tetragonal WSi (110) (P4/nmm, #129), slab: large by RPBE → adsorption energy of CO calculated with the RPBE functional -1.54 eV